Calculated properties

a-Al$_2$O$_3$ surface, no adsorbates, top Al atom (originally bonded to 3 O) carrying 1 acnac (the surface has 1 H on its O atoms; acnac = 4-iminopent-2-en-2-olate), 1.11 nm² slab cell by r2SCAN+rVV10 (remark: one patch of a glass that a learned potential made) → outward displacement of the Al atom -1.03 Å, number of the Al atom's remaining bonds to the surface 4
hydroxylated monoclinic HfO$_2$($\bar{1}$11) (2.3 terminal and 2.3 bridging OH per nm²) with OH replaced by F at 3.1 per nm², recoil ejection of HfF from the surface, outward normal recoil of the entire HfF group, E = 22.6 eV (5 Hf-O + 1 Hf-F bonds to the substrate, Hf depth 1.85 Å from the topmost atom), 1.31 nm² lateral cell, 0 K, 1 trajectory, ejected fragment = kicked atoms + ligands carried along − any that split off by r2SCAN molecular dynamics (remark: may be off, as the trajectory didn't conserve energy well) → greatest force pulling the departing fragment back 8.10 eV/Å, rise of the departing fragment at the greatest force 2.18 Å
N$_2$H$_4$ adsorbed on Ru(0001) with an O precoverage of 5.9 nm⁻², slab cell with a surface area of 1.02 nm² by r2SCAN+rVV10//rev-vdW-DF2 (remark: the same calculation in rev-vdW-DF2 missed its lab check on clean surfaces) → change in adsorption energy from the clean surface (positive if weaker) -0.08 eV
4H-SiC (P63mc) at a substitutional Tl doping level of 7.6×10²⁰/cm³ (1.56% of C lattice sites), dopants: neutral and periodic, site: hexagonal, neighbors: 4 Si, lattice: undoped r2SCAN, site symmetry: 3m, SOC: off by HSE06 on r2SCAN geometries (remark: not checked against measurements; another form is close in energy, and other methods may prefer it) → band velocity relative to the undoped band's (corrected for the array's band folding, valence band, at the level that one hole per dopant would reach) 0.93, spectral weight kept by the unfolded band (valence band, at the level that one hole per dopant would reach) 84 %, share of the band on Tl (valence band, at the level that one hole per dopant would reach) 0.4 %, share of the band on the replaced atom before doping (valence band, at the level that one hole per dopant would reach) 1.2 %
hafnium zirconate (HfZrO$_4$) [No. 7], carbon–titanium defect pair (C$_{O}$–Ti$_{Hf}$), polar orthorhombic phase, Hf and Zr in alternate (001) planes, charge +1, spin 1/2, on the O site with 2 Hf and 1 Zr at a mean 2.11 Å, about C1 symmetry, nucleus: Zr with 6 O at 2.03 to 2.28 Å and 1 C at 2.59 Å, 2.59 Å from the atom with the most spin by hybrid DFT (HSE06) (remark: not checked against measurements; this charge is never the stable one) → quadrupole coupling eQVzz/h of ⁹¹Zr -52.7 MHz, field-gradient asymmetry η 0.35
amorphous InZnO_x (In/Zn = 1/5), O atom (bonded to 1 In and 2 Zn; to 1 In and 3 Zn without the defect; 3.17 Å from the defect) at interstitial H (charge -1; as H on metal; nearest metals Zn at 1.7 Å, Zn at 1.7 Å, Zn at 1.9 Å, Zn at 3.1 Å and Zn at 3.2 Å) by DFT (r2SCAN) (remark: such values missed their lab check; a learned potential made the glass; usually not the lowest form at this charge) → quadrupole coupling C_Q of ¹⁷O 1.50 MHz, field-gradient asymmetry η 0.48
α-cristobalite SiO$_2$(101) surface with 4.9 single silanol groups per nm², band of the symmetric Si-C stretch of CH3 bonded to Si (mixed with the symmetric Si-O stretch of O bonded to two Si; one mode per cell) at the reacting site before the step O-SiMe3* + AlMe3 → O-AlMe2* + SiMe4 (earlier: SiMe3(NMe2) binds at O-H and loses NMe2 as HNMe2), 1.6 nm² per periodic cell by r2SCAN+rVV10 (remark: not checked against measurements; less sure, as it couples to atoms that were held) → infrared intensity (per cell, field normal to the surface) 5.8 km/mol
Al(C$_2$H$_5$)$_2$Cl on the θ-CuAl$_2$(101) surface terminated by Al and Cu by rev-vdW-DF2 → shortest bond from adsorbate Al to surface Cu 2.49 Å, shortest bond from adsorbate Al to surface Al 3.06 Å, shortest bond from adsorbate Cl to surface Al 2.27 Å, longest Al-C bond length within the adsorbate 1.99 Å, C-C bond length within the adsorbate 1.53 Å, Al-Cl bond length within the adsorbate 2.49 Å
reaction Ni(dmap)2* → Ni(CH3N(CH3)CH2C(CH3)O)(dmap)* + H* on Ni/Si-terminated NiSi(111) precovered with 2.6 Si per nm², 1.54 nm² cell, dmap: 1-dimethylamino-2-propoxide by harmonic transition-state theory on RPBE//rev-vdW-DF2 (remark: the barrier may be too high, as the path starts above the reactants' lowest state; may be too fast, as any rise to the separated fragments isn't counted) → log10 of the forward rate constant in s⁻¹ (200 °C) 4.0, log10 of the forward rate constant in s⁻¹ (300 °C) 5.6, log10 of the forward rate constant in s⁻¹ (400 °C) 6.7, log10 of the reaction probability per collision from the gas (300 °C) -10.7
gaseous InEt2(hmds), name: (bis(trimethylsilyl)amido)diethylindium (INCA-1) by binary-encounter-Bethe (BEB) theory on G0W0 levels//ωB97X-D3(BJ) (remark: not checked against measurements) → electron-impact ionization rate coefficient (Maxwellian electrons, kT = 2 eV) 1.3e-15 m³/s, electron-impact ionization rate coefficient (Maxwellian electrons, kT = 3 eV) 1e-14 m³/s, electron-impact ionization rate coefficient (Maxwellian electrons, kT = 5 eV) 6.5e-14 m³/s, electron-impact ionization rate coefficient (Maxwellian electrons, kT = 10 eV) 3.3e-13 m³/s
clean (10$\bar{1}$0)-oriented GaN surface, Al atom (in C4H10AlO; bonded to O and C, and to 2 N and Ga of the surface) of reacted AlMe2(OiPr) (split into C4H10AlO (on Ga and N) and CH3 (on Ga)), surface coverage 1.01 nm⁻² by HSE06 ΔSCF on r2SCAN+rVV10 geometries (remark: its lab check passed, but had no case like this; its calibration, in a metal, may not carry over; other products may be lower) → core-level Al 2p3/2 binding energy (from the vacuum level of the adsorbate-free surface, calibrated to one measured line) 78.83 eV
Si(100)-(2×1), with one H on each dimer atom, reaction Si-H* + Ti(C5Me5)(OMe)3 → Si-Ti(C5Me5)(OMe)2* + MeOH (ligand exchange on a hydrogen-ended surface), 1.18 nm² cell by r2SCAN+rVV10 → length of the new Ti-Si bond in the product 2.73 Å
beta-gallium sesquioxide [No. 12], beryllium–lithium defect pair (Be$_{Ga}$–Li$_{i}$), charge +1, spin 1/2, on the Ga site with 4 O at a mean 1.84 Å, about Cs symmetry, nucleus: O with 1 Be at 1.56 Å and 2 Ga at 1.83 to 1.94 Å, 2.93 Å from the atom with the most spin, mean of 2 alike by hybrid DFT (HSE06) → net p spin on the atom (in its PAW sphere) 0.021 electrons
Al$_3$InP$_4$ [No. 215], lithium substitutional on indium, chemically ordered alloy, elemental reservoirs (Δμ$_i$ = 0 for all species) by r2SCAN with HSE06 band edges (remark: not checked against measurements) → formation energy with Fermi level in mid gap 1.28 eV, most stable charge with Fermi level in mid gap -2 e
amorphous In-Ga-Zn oxide (In:Ga:Zn = 10:1:1), O atom (bonded to 3 In and 1 Zn; 3.46 Å from the defect) at an O vacancy (charge 0; the missing O was bonded to 4 In; nearest metals In at 1.8 Å, In at 2.0 Å, In at 2.4 Å, In at 2.7 Å and In at 3.9 Å) by DFT (r2SCAN) (remark: not checked against measurements; a learned potential made the glass; with the core hole its sign may differ) → initial-state O 1s binding-energy shift (relative to its element's mean in the defect-free film) 0.64 eV, initial-state O 1s binding-energy shift (relative to the same atom without the defect) 0.12 eV
H-covered Ge(100)-(2×1) at 1 ML (one H per dimer atom), reaction Ge-H* + AlMe2(OiPr) → Ge-Me* + AlHMe(OiPr) (ligand's swap with surface hydrogen), in-plane supercell area 1.28 nm² by r2SCAN+rVV10 → Ge-C distance at the transition state (a bond that the reaction forms) 2.48 Å, Al-H distance at the transition state (a bond that the reaction forms) 1.69 Å, Ge-H distance at the transition state (a bond that the reaction breaks) 1.82 Å, Al-C distance at the transition state (a bond that the reaction breaks) 2.08 Å, lower bound on the transition state's imaginary frequency 190 cm-1
monoclinic ZrO2 [P21/c], Sc on Zr's site next to Y on Zr's site, charge -1, spin 1/2, about C1 symmetry, nucleus: O with 2 Zr at 2.05 to 2.12 Å and 1 Sc at 2.08 Å, 2.8 Å from the atom with the most spin by hybrid DFT (HSE06) (remark: this charge is never the stable one) → principal ¹⁷O hyperfine value (smallest in size) -1.46 MHz, principal ¹⁷O hyperfine value (middle in size) -1.76 MHz, principal ¹⁷O hyperfine value (largest in size) -24.0 MHz, core-polarization part of the isotropic ¹⁷O hyperfine coupling 6.21 MHz
molybdenum hemicarbide (Mo$_2$C) [No. 60], mode I cleavage on (001), ζ-Fe$_2$N structure, a < c < b, split atomic plane distributed over both halves, C outermost on each face by DFT (r2SCAN) (remark: this cut was chosen for its relaxed work, and a flat one may break fewer bonds) → traction (at a rigid opening of 0.15 Å) 25.2 GPa, traction (at a rigid opening of 0.3 Å) 40.3 GPa, traction (at a rigid opening of 0.45 Å) 48.1 GPa, traction (at a rigid opening of 0.6 Å) 50.6 GPa, traction (at a rigid opening of 0.8 Å) 48.6 GPa, traction (at a rigid opening of 1.05 Å) 41.5 GPa
indium monophosphide (InP) [No. 216], ordered alloy formed by replacing 1 out of every 8 In atoms with B, modeled as electrically neutral In$_7$BP$_8$ in a F$\bar{4}$3m cell by DFT (PBEsol) → mean lattice constant a (of the host's cell) 5.716 Å
4H-carborundum, technetium substitutional on silicon, 4H polytype, charge +1, spin 1, on the quasi-cubic site of Si, about C3v symmetry, nucleus: C with 4 Si at 1.89 to 1.92 Å, 3.08 Å from the atom with the most spin by hybrid DFT (HSE06) → isotropic ¹³C hyperfine coupling a -1.00 MHz, axial ¹³C hyperfine coupling b (A∥ = a + 2b) 0.62 MHz, net spin on the atom (in its Voronoi cell) -0.004 electrons, net p spin on the atom (in its PAW sphere) -0.003 electrons
F-covered bixbyite Y$_2$O$_3$(111) with 3.1 F atoms per nm², ligand transfer F* + SiCl2(CH3)2 → Cl* + SiFCl(CH3)2, which hands Cl to a top Y atom (originally bonded to 3 O and 3 F), 1.94 nm² slab cell by HSE06-D3(BJ)//r2SCAN+rVV10 (remark: r2SCAN+rVV10 missed its lab check on barriers; the reagent may bind far more strongly at the surface's O) → activation barrier (from the adsorbed state) 1.10 eV, overall barrier (largest rise from any state to a later one, desorption included) 1.10 eV
amorphous InZnO_x (In/Zn = 1/2), O atom (bonded to 1 In and 3 Zn; 2.96 Å from the defect) at an O vacancy holding one H (charge +1; as H on metal; the missing O was bonded to 2 In and 1 Zn; nearest metals Zn at 1.8 Å, In at 2.0 Å, In at 2.3 Å, In at 3.2 Å and Zn at 3.5 Å) by DFT (r2SCAN) (remark: not checked against measurements; a learned potential made the glass; without the cell's charged background, about 0.2 eV higher per unit of positive charge; with the core hole its sign may differ) → initial-state O 1s binding-energy shift (relative to its element's mean in the defect-free film) 0.37 eV, initial-state O 1s binding-energy shift (relative to the same atom without the defect) 0.09 eV
clean Si(001)-(2×1) modelled with a four-dimer supercell, neutral In atom on Si's site, in-plane supercell area 1.18 nm² by HSE06-D3(BJ)//r2SCAN+rVV10 (remark: r2SCAN+rVV10 missed its lab check; its electronic state is in doubt; may include the trapping of the dopant's carrier) → segregation energy from the ninth atomic layer to the sixth atomic layer (negative if favourable) -0.07 eV
aqueous cleavage of the Si-O bond of SiF-O at a bridgehead of the cage Si(OSiH2O)3SiH (a cluster model of SiO2) by HF, associative pathway, 3 additional explicit waters, etchant concentration 1 mol/L by ωB97M-V/C-PCM//B3LYP-D4 (remark: this method missed its lab check) → Gibbs energy of the reactant complex relative to the separated reactants (25 °C) 36.9 kJ/mol, Gibbs energy of the first transition state relative to the separated reactants (Si-F forms and H transfer, 25 °C) 63.7 kJ/mol, Gibbs energy of the first intermediate relative to the separated reactants (adduct, 25 °C) 51.8 kJ/mol, Gibbs energy of the second intermediate relative to the separated reactants (adduct, 25 °C) 42.3 kJ/mol, Gibbs energy of the third transition state relative to the separated reactants (Si-O breaks, 25 °C) 42.0 kJ/mol, Gibbs energy of the product complex relative to the separated reactants (25 °C) 16.6 kJ/mol